Computed values

compound	case	method	remark	energy relative to the polar form [meV per 4-atom cell]
SnS-type monolayer of SnGeTe₂ (Ge and Te above, Sn and Te below)	diagonal polar distortion, relaxed lattice parameters	r2SCAN	not checked against measurements	33.16
an SnS-type monolayer of Pb2STe (Pb and S above, Pb and Te below)	in a form with the polar displacement turned along the zigzag axis, on the polar form's lattice	PBEsol	not checked against measurements	22.87
2D Pb₂SeTe (SnS prototype), top Pb+Se, bottom Pb+Te	nonpolar reference, fully relaxed	PBEsol	not checked against measurements	0.43
an SnS-type monolayer of GeTe	in a form that is relaxed from a start with the two planes slid opposite ways, and the metals close together between the chalcogens, on the polar form's lattice	r2SCAN	not checked against measurements; the gap closes, so it's sensitive to the k-mesh	-7.88